r²SCAN on HSE06 geometries predicts that the $\mathrm{Ti_{Hf}}$ defect in hafnium oxide (HfO$_{2}$) [Pca2$_{1}$, No. 29] (charge +1, spin 1/2, about C1 symmetry, nucleus: Hf with 7 O at 2.02 to 2.22 Å, 3.16 Å from the atom with the most spin) (remark: a lower, rearranged state exists; the electron may be partly the host's own) has a net spin on the atom (in its Voronoi cell) of -0.005 electrons.

PBEsol on HSE06 geometries predicts that the $\mathrm{S_{O}}$–$\mathrm{H_{i}}$ pair in α-quartz silica (charge 0, spin 1/2, about C1 symmetry, nucleus: S with 2 Si at 2.08 to 2.09 Å and 1 H at 2.21 Å, part of the defect, 2.21 Å from the atom with the most spin) (remark: this charge is never the stable one) has a net spin on the atom (in its Voronoi cell) of 0.167 electrons.

DD-PBE0 on HSE06 geometries gives the $\mathrm{Si_{In}}$–$\mathrm{Vac_{In}}$ pair in zinc-blende indium phosphide [F$\bar{4}$3m, No. 216] (charge -1, spin 1/2, about C1 symmetry, nucleus: In with 4 P at 2.54 to 2.61 Å, 2.55 Å from the atom with the most spin) a net spin on the atom (in its Voronoi cell) of 0.006 electrons.

HSE gives the $\mathrm{La_{Zr}}$–$\mathrm{Sc_{Hf}}$ pair in ordered Hf$_{0.5}$Zr$_{0.5}$O$_{2}$ [Pc, No. 7] (polar orthorhombic phase, Hf and Zr in alternate (001) planes, charge -1, spin 1/2, about C1 symmetry, nucleus: Sc with 7 O at 2.03 to 2.40 Å, part of the defect, 2.09 Å from the atom with the most spin) (remark: this charge is never the stable one) a net spin on the atom (in its Voronoi cell) of -0.011 electrons, a net s spin on the atom (in its PAW sphere) of -0.002 electrons, a net p spin on the atom (in its PAW sphere) of -0.002 electrons and a net d spin on the atom (in its PAW sphere) of -0.010 electrons.

r²SCAN on HSE06 geometries predicts that the $\mathrm{C_{O}}$–$\mathrm{C_{O}}$ pair in α-alumina [R$\bar{3}$c, No. 167] (charge -1, spin 1/2, about C1 symmetry, nucleus: O with 4 Al at 1.83 to 2.10 Å, 3.56 Å from the atom with the most spin) has a net spin on the atom (in its Voronoi cell) of 0.013 electrons.

HSE predicts that F on O's site next to N on O's site in HfSiO4 [I41/amd] (charge +1, spin 1/2, about Cs symmetry, nucleus: Si with 3 O at 1.62 to 1.63 Å and 1 N at 1.74 Å, 1.74 Å from the atom with the most spin) has a net spin on the atom (in its Voronoi cell) of 0.014 electrons, a net s spin on the atom (in its PAW sphere) of -0.004 electrons, a net p spin on the atom (in its PAW sphere) of -0.005 electrons and a net d spin on the atom (in its PAW sphere) of 0.009 electrons.

PBEsol on HSE06 geometries gives Be on Al's site next to a vacancy of N in wurtzite AlN [P63mc] (charge -1, spin 1/2, about Cs symmetry, nucleus: Al with 4 N at 1.86 to 1.91 Å, 5.86 Å from the atom with the most spin, mean of 2 alike) a net spin on the atom (in its Voronoi cell) of 0.010 electrons.

PBEsol on HSE06 geometries predicts that the $\mathrm{Bi_{Ge}}$–$\mathrm{C_{Ge}}$ pair in diamond-cubic germanium (at the measured lattice, charge 0, spin 1/2, about C3v symmetry, nucleus: Ge with 4 Ge at 2.44 to 2.46 Å, 3.65 Å from the atom with the most spin, mean of 3 alike) has a net spin on the atom (in its Voronoi cell) of 0.013 electrons.

PBEsol on HSE06 geometries predicts that Cl on O's site next to Ta on Zr's site in monoclinic ZrO2 [P21/c] (charge +1, spin 1/2, on the O site with 3 Zr at a mean 2.09 Å, about C1 symmetry, nucleus: Zr with 7 O at 2.04 to 2.32 Å, 4.0 Å from the atom with the most spin) has a net spin on the atom (in its Voronoi cell) of 0.035 electrons.

DD-PBE0 on HSE06 geometries gives the $\mathrm{Pt_{Si}}$–$\mathrm{Se_{Si}}$ pair in c-silicon (charge +1, spin 1/2, about C1 symmetry, nucleus: Pt with 3 Si at 2.32 to 2.34 Å and 1 Se at 2.52 Å, part of the defect and with the most spin) (remark: sensitive to the k-mesh) a net spin on the atom (in its Voronoi cell) of 0.222 electrons.

DD-PBE0 on HSE06 geometries gives the $\mathrm{Sn_{P}}$ defect in zinc-blende gallium phosphide [F$\bar{4}$3m, No. 216] (charge 0, spin 1/2, about C1 symmetry, nucleus: P with 4 Ga at 2.33 to 2.37 Å, 3.97 Å from the atom with the most spin) a net spin on the atom (in its Voronoi cell) of 0.033 electrons.

r²SCAN on HSE06 geometries gives the $\mathrm{F_{O}}$–$\mathrm{Zr_{La}}$ pair in hexagonal lanthanum oxide [P$\bar{3}$m1, No. 164] (charge +1, spin 1/2, on the O site with 6 La at a mean 2.73 Å, about C1 symmetry, nucleus: La with 6 O at 2.32 to 2.66 Å and 1 F at 2.76 Å, 4.08 Å from the atom with the most spin) a net spin on the atom (in its Voronoi cell) of 0.008 electrons.

PBEsol on HSE06 geometries gives the $\mathrm{Co_{i}}$ defect in zinc-blende gallium arsenide [F$\bar{4}$3m, No. 216] (charge +1, spin 1, about Td symmetry, nucleus: Ga with 4 As at 2.45 to 2.47 Å, 4.71 Å from the atom with the most spin, mean of 12 alike) a net spin on the atom (in its Voronoi cell) of 0.008 electrons.

r²SCAN on HSE06 geometries predicts that vanadium substituting for silicon in zinc-blende Si$_{0.5}$Ge$_{0.5}$ [F$\bar{4}$3m, No. 216] (an ordered alloy, charge -1, spin 1, about Td symmetry, nucleus: Si with 4 Ge at 2.39 to 2.41 Å, 3.94 Å from the atom with the most spin, mean of 12 alike) has a net spin on the atom (in its Voronoi cell) of 0.003 electrons.

PBEsol on HSE06 geometries gives the $\mathrm{Y_{Ge}}$ defect in α-quartz germanium dioxide (charge 0, spin 1/2, about C1 symmetry, nucleus: Y with 6 O at 2.04 to 3.05 Å, part of the defect, 2.48 Å from the atom with the most spin) (remark: a lower, rearranged state exists) a net spin on the atom (in its Voronoi cell) of -0.008 electrons.

r²SCAN on HSE06 geometries predicts that the $\mathrm{B_{C}}$–$\mathrm{B_{C}}$ pair in zinc-blende silicon carbide (3C polytype, charge +1, spin 1/2, about Cs symmetry, nucleus: C with 4 Si at 1.89 to 1.90 Å, 2.97 Å from the atom with the most spin) (remark: probably depends on the cell's size) has a net spin on the atom (in its Voronoi cell) of 0.098 electrons.

DD-PBE0 on HSE06 geometries gives the $\mathrm{W_{Ga}}$ defect in IGZO (InGaZnO$_{4}$) [P2/m, No. 10] (Ga and Zn ordered in rows, charge +1, spin 1, about Cs symmetry, nucleus: Zn with 4 O at 1.95 to 2.03 Å, 3.24 Å from the atom with the most spin, mean of 2 alike) a net spin on the atom (in its Voronoi cell) of 0.005 electrons.

HSE predicts that Li on Mg's site next to Li on Mg's site in MgO [Fm-3m] (charge -1, spin 1/2, about C2v symmetry, nucleus: Mg with 6 O at 2.04 to 2.13 Å, 2.1 Å from the atom with the most spin, mean of 2 alike) (remark: HSE06, which gave the structure, may spread the hole too far) has a net spin on the atom (in its Voronoi cell) of 0.000 electrons, a net s spin on the atom (in its PAW sphere) of -0.002 electrons and a net d spin on the atom (in its PAW sphere) of 0.001 electrons.

HSE predicts that Si on Ga's site next to Zn on Ga's site in beta-Ga2O3 [C2/m] (charge +1, spin 1/2, on the Ga site with 4 O at a mean 1.84 Å and the Ga site with 4 O at a mean 1.84 Å, about C1 symmetry, nucleus: Ga with 4 O at 1.82 to 1.87 Å, 3.25 Å from the atom with the most spin) has a net spin on the atom (in its Voronoi cell) of -0.003 electrons, a net s spin on the atom (in its PAW sphere) of -0.001 electrons, a net p spin on the atom (in its PAW sphere) of -0.003 electrons and a net d spin on the atom (in its PAW sphere) of 0.001 electrons.

r²SCAN on HSE06 geometries gives the $\mathrm{Sc_{Si}}$ defect in β-silicon nitride [P6$_{3}$/m, No. 176] (charge 0, spin 1/2, about Cs symmetry, nucleus: Si with 4 N at 1.71 to 1.74 Å, 1.74 Å from the atom with the most spin, the higher in isotropic coupling's size of 2 such) a net spin on the atom (in its Voronoi cell) of -0.003 electrons.

PBEsol on HSE06 geometries predicts that In on Sn's site in rutile SnO2 [P42/mnm] (charge 0, spin 1/2, about Cs symmetry, nucleus: Sn with 6 O at 2.06 to 2.08 Å, 3.69 Å from the atom with the most spin) has a net spin on the atom (in its Voronoi cell) of -0.001 electrons.

r²SCAN on HSE06 geometries predicts that B on Ga's site next to Fe on Ga's site in wurtzite GaN [P63mc] (charge -1, spin 2, about C1 symmetry, nucleus: Fe with 4 N at 2.04 to 2.08 Å, part of the defect and with the most spin) has a net spin on the atom (in its Voronoi cell) of 3.549 electrons.

DD-PBE0 on HSE06 geometries predicts that Co on Si's site in Si2N2O [Cmc21] (charge 0, spin 5/2, about C1 symmetry, nucleus: Co with 1 O at 1.78 Å and 3 N at 1.81 to 1.84 Å, part of the defect and with the most spin) has a net spin on the atom (in its Voronoi cell) of 3.236 electrons.

r²SCAN on HSE06 geometries gives the $\mathrm{Mg_{C}}$–$\mathrm{O_{C}}$ pair in cubic diamond (carbon) (charge +2, spin 1, about C3v symmetry, nucleus: C with 4 C at 1.52 to 1.55 Å, 2.32 Å from the atom with the most spin, mean of 3 alike) a net spin on the atom (in its Voronoi cell) of 0.038 electrons.